Calculated properties

Crystal & Symmetry & Case & Method & Remark & Result \\
\hline
Nb & Im-3m & free-standing 0.49 nm diameter [111] nanowire, 3 atoms per repeat & r²SCAN & magnetic here, unlike the bulk, perhaps spuriously; functionals differ widely on its moments; another spin state competes & largest atomic magnetic moment 0.11 μB; lowest atomic magnetic moment (negative if opposed to the largest) -0.10 μB; net sum of the atomic magnetic moments (per 3-atom cell) 0.09 μB \\
Ru2Si & Pnma, no. 62 & free-standing 0.43 nm diameter [100] nanowire, modeled as a periodic Ru4Si2 cell of 6 atoms & r²SCAN & magnetic here, unlike the bulk, perhaps spuriously & largest atomic magnetic moment 1.40 μB; lowest atomic magnetic moment (negative if opposed to the largest) -0.03 μB; net sum of the atomic magnetic moments (per 6-atom cell) 2.90 μB \\
NbAs & I41md & free-standing 0.68 nm thick (112) film, 6 atomic layers, unlike faces with the top one Nb-terminated & r²SCAN & magnetic here, unlike the bulk, perhaps spuriously; functionals differ widely on its moments & largest atomic magnetic moment 0.94 μB; lowest atomic magnetic moment (negative if opposed to the largest) -0.06 μB; net sum of the atomic magnetic moments (per 12-atom cell) 3.14 μB \\
MoSi2 & I4/mmm, no. 139 & free-standing 1.65 nm diameter [100] nanowire, modeled as a periodic Mo17Si34 cell of 51 atoms & r²SCAN & magnetic here, unlike the bulk, perhaps spuriously; functionals differ widely on its moments; its moments gain little, and may vanish with more k-points; another spin state competes & largest atomic magnetic moment 0.67 μB; lowest atomic magnetic moment (negative if opposed to the largest) -0.02 μB; net sum of the atomic magnetic moments (per 51-atom cell) 1.40 μB \\
IrAl & Pm-3m, no. 221 & free-standing 0.59 nm diameter [100] nanowire, modeled as a periodic Al3Ir3 cell of 6 atoms & r²SCAN & magnetic here, unlike the bulk, perhaps spuriously; functionals differ widely on its moments; its moments gain little, and may vanish with more k-points; a lower magnetic state may have been missed & largest atomic magnetic moment 0.37 μB; lowest atomic magnetic moment (negative if opposed to the largest) -0.02 μB; net sum of the atomic magnetic moments (per 6-atom cell) 0.76 μB \\
WC & P-6m2, no. 187 & free-standing 0.85 nm diameter [2-1-10] nanowire, modeled as a periodic W8C8 cell of 16 atoms & r²SCAN & magnetic here, unlike the bulk, perhaps spuriously; functionals differ widely on its moments; its moments gain little, and may vanish with more k-points; another spin state competes & largest atomic magnetic moment 0.21 μB; lowest atomic magnetic moment (negative if opposed to the largest) -0.08 μB; net sum of the atomic magnetic moments (per 16-atom cell) 0.31 μB \\
Os & P63/mmc, no. 194 & free-standing 1.9 nm thick (10-10) film, 16 atomic layers, Os termination top and bottom, bulk-truncated d12 = 0.79 Å & r²SCAN & magnetic here, unlike the bulk, perhaps spuriously; functionals differ widely on its moments & largest atomic magnetic moment 0.36 μB; lowest atomic magnetic moment (negative if opposed to the largest) -0.06 μB; net sum of the atomic magnetic moments (per 16-atom cell) 0.66 μB \\
RuAl & Pm-3m, no. 221 & free-standing 1.52 nm diameter [110] nanowire, modeled as a periodic Al29Ru29 cell of 58 atoms & RPBE on rescaled r2SCAN geometries & functionals differ widely on its moments & largest atomic magnetic moment 0.83 μB; lowest atomic magnetic moment (negative if opposed to the largest) -0.11 μB; net sum of the atomic magnetic moments (per 58-atom cell) 3.42 μB \\
CoSi & P213, no. 198 & free-standing 0.66 nm thick (100) film, 12-atomic-layer slab, both surfaces Co/Si-terminated and cut 0.87 Å above the next Co/Si layer, ordered O adlayer on the top surface at 5.2 atoms/nm² & RPBE on rescaled r2SCAN geometries & - & largest atomic magnetic moment 0.70 μB; lowest atomic magnetic moment (negative if opposed to the largest) -0.02 μB; net sum of the atomic magnetic moments (per 13-atom cell) 2.03 μB \\
TiN & Fm-3m, no. 225 & free-standing 0.96 nm diameter [100] nanowire, modeled as a periodic Ti16N16 cell of 32 atoms & RPBE on rescaled r2SCAN geometries & its moments gain little, and may vanish with more k-points & largest atomic magnetic moment 0.20 μB; lowest atomic magnetic moment (negative if opposed to the largest) -0.01 μB; net sum of the atomic magnetic moments (per 32-atom cell) 1.08 μB \\
Mo2N & I41/amd & free-standing 0.55 nm diameter [110] nanowire, 12 atoms per repeat, as Mo8N4 & r²SCAN & partly reconstructed from the ideal cut; magnetic here, unlike the bulk, perhaps spuriously; functionals differ widely on its moments; its moments gain little, and may vanish with more k-points & largest atomic magnetic moment 0.24 μB; lowest atomic magnetic moment (negative if opposed to the largest) -0.23 μB; net sum of the atomic magnetic moments (per 12-atom cell) 0.04 μB \\
Si & Fd-3m, no. 227 & cleavage through a sheet of C on Si sites in the (111) plane, Γ_C = 1.95 nm⁻² (1 per 4 primitive 2D cells), cell charge q = 0, cleaved between atomic planes spaced by 2.36 Å & r²SCAN & - & largest atomic magnetic moment (at a rigid opening of 1.4 Å) 0.27 μB; largest atomic magnetic moment (at a rigid opening of 2.2 Å) 0.41 μB; largest atomic magnetic moment (rigidly separated, far apart) 0.44 μB \\